Simulation summary

We ran hybrid DFT (HSE06) on CaWO4 (calcium tungsten oxide) (I41/a) and found that its lowest optical phonon at the zone centre (negative if imaginary) is 84.71 cm⁻¹. When Ga2At3 (I41/amd) ((110)-plane biaxial strain: +1.5%) is calculated with PET-MAD-S 1.6 (machine-learned potential), the volume is 38.1 Å³ per atom. When Ti2SSeTe2 (P3m1) is calculated with rMS-RPBEl (remark: doubtful: it includes the strain energy of another functional's geometry), the formation energy is -0.96 eV per atom. When Mg3Ta2O8 (R-3m) is calculated with hybrid DFT (HSE06), the calculated band gap is 6.03 eV. We ran DFT (PBEsol) on ZrNbSi2As2 (P4mm) and found that its density of states within about 0.2 eV of the Fermi level is 0.271 states/eV per atom, its shear modulus (Hill average) is 98.78 GPa, its Young's modulus (Hill average) is 242.3 GPa, its elastic constant C11 is 260.2 GPa, its elastic constant C12 is 88.27 GPa and its elastic constant C13 is 84.64 GPa. When TbSBr (Pmmn) is calculated with hybrid DFT (HSE06) (remark: not the ground state), the largest spin moment on one atom is 5.990 μB. We ran DFT (PBEsol) on Al5N2P3 (R3m) and found that its bulk modulus is 107 GPa. We ran BLYP on BaSr (Pm-3m) and found that its density of states within about 0.2 eV of the Fermi level is 0.990 states/eV per atom, its mean Fermi velocity is 3.516 10⁵ m/s, its Drude plasma energy (mean over directions) is 2.578 eV and its resistivity times mean free path, ρλ (mean over directions) is 33.84 10⁻¹⁶ Ω m². When MgTiPtIr (F-43m) is calculated with SOGGA11, the volume is 15.4 Å³ per atom. When D03 Mn3Ga (Fm-3m) is calculated with SevenNet-l3i5 (machine-learned potential) (remark: not the ground state), the formation energy is -0.02 eV per atom. When In3AlBi4 (R3m) is calculated with hybrid DFT (HSE06), the density of states within about 0.2 eV of the Fermi level is 0.034 states/eV per atom. We ran DFT (LDA) on MgLaNO (P4/mmm) (remark: doubtful: the gap is so narrow that the bands may be crossed or inverted) and found that its calculated band gap is 0.03 eV. When Lu2S2Te (P-3m1) is calculated with PET-OMat-S (machine-learned potential), the volume is 25.3 Å³ per atom. When KGaSnS4 (I-4) ((001)-plane biaxial strain: -1.5%) is calculated with PET-MAD-S 1.6 (machine-learned potential), the energy relative to the unstrained cell is 1.737 meV/atom and the mean in-plane stress, positive in tension is -0.661 GPa. When Ni6InSn5 (R32) is calculated with DFT (PBEsol), the density of states within about 0.4 eV of the Fermi level is 0.515 states/eV per atom, the shear modulus (Hill average) is 48.45 GPa, the Young's modulus (Hill average) is 128.8 GPa, the highest zone-centre vibration of the computed cell is 258.1 cm⁻¹, the Poisson's ratio (Hill average) is 0.329 and the longitudinal speed of sound in a polycrystal is 4.665 km/s. When Ta3Ti2CN4 (P-6m2) (lattice fixed to that of Ta3V2CN4) is calculated with WC, the density of states within about 0.2 eV of the Fermi level is 0.524 states/eV per atom and the largest spin moment on one atom is 0.000 μB. When ZnAl2Te4 (zinc aluminum telluride) (P-42m) is calculated with DD-PBE0, the calculated band gap is 2.22 eV. When Pt2Ni4Al3Ge3 (I4/mmm) is calculated with DFT (r2SCAN) (remark: without LO-TO splitting), the highest zone-center phonon is 317 cm⁻¹. When CaMgH2N2 (Pnnm) is calculated with hybrid DFT (HSE06), the formation energy is -0.61 eV per atom. We ran r2SCAN+D3(BJ)-ATM on magnesiocoulsonite (MgV2O4) ((001)-plane biaxial strain: +1%) (remark: not the ground state) and found that its magnetic moment is 0.57 μB per atom. We ran DFT (PBEsol) on IrSnTe (P21/c) (lattice fixed to that of IrSnSe) (remark: without LO-TO splitting) and found that its highest zone-center phonon is 267 cm⁻¹. We ran vdW-DF3-opt2 on Mn4InAl (Cmmm) and found that its calculated band gap is 0.00 eV. We ran DFT (PBEsol) on CsVBr6 (C2/m) and found that its lowest optical phonon at the zone centre (negative if imaginary) is 25.51 cm⁻¹. When InAl3Sb3As (P3m1) is calculated with BEEF-vdW (remark: without LO-TO splitting), the highest zone-center phonon is 334 cm⁻¹.